Cs1 K2 O4 P1 in I-42m, under an applied pressure of 5 GPa | DFT-PBEsol | V/N 16.7 A^3/atom